| crystal | system | theory | remark | result |
|---|---|---|---|---|
| clean bixbyite In2O3(111) | ligand transfer O* + SOBr2 → O-SOBr* + Br*, which hands Br to a top In atom (originally bonded to 5 O), in-plane supercell area: 1.78 nm2 | r2SCAN+rVV10 | - | QTAIM charge of the reacting In atom in the transition state 1.91 e; QTAIM charge of the reacting O atom in the transition state -1.14 e; QTAIM charge of the reacting S atom in the transition state 1.67 e; QTAIM charge of the reacting Br atom in the transition state -0.34 e |
| α-cristobalite SiO2(101) with a single-silanol density of 4.9 nm⁻² | reaction O-InMe2* + MeOH → O-InMe(OMe)* + CH4 (co-reactant's ligand exchange; following O-H* + InMe3 → O-InMe2* + CH4; the grafted In is bonded to one O and one OH of the surface), computational cell spanning 1.63 nm^2 | r2SCAN+rVV10 | charges from the smooth valence density | Bader atomic charge on the reacting In centre at the saddle point 1.63 e; Bader atomic charge on the reacting C centre at the saddle point -0.42 e |